Computed values

Compound & Symmetry & Case & Method & Remark & Change in unrelaxed cleavage energy per Pt atom with respect to the pristine crystal [eV] & Rigid-block cohesive strength estimated at the separation of maximum traction in r2SCAN [GPa] & Relative shift of the maximum traction from the pure-crystal value, estimated at the opening of maximum traction in r2SCAN [%] \\
\hline
Cu & Fm$\bar{3}$m & (111) cleavage through a layer of substitutional Pt on Cu sites, 4.52 Pt per nm² or 1 per 4 primitive cells of the plane, neutral cell, cut between atomic planes 2.06 Å apart & r2SCAN+rVV10 on r2SCAN geometries & not checked against measurements & -0.07 & 24.2 & 0.8 \\